We ran DFT (r2SCAN) on ZnInGaSe4 (space group I-4) and found that its dE_g/dT near 300 K (fixed lattice, r2SCAN phonons) is -0.492 meV/K.